DFT results

crystal  space group  system  functional  mean density of states in a window of roughly ±0.4 eV centred on EF [states/eV per atom]
trigonal TaNbMo2P4  P3m1  Cl incorporated on the P sublattice (site 3 of 8), Cl doping level: 12.5%  TPSS  0.464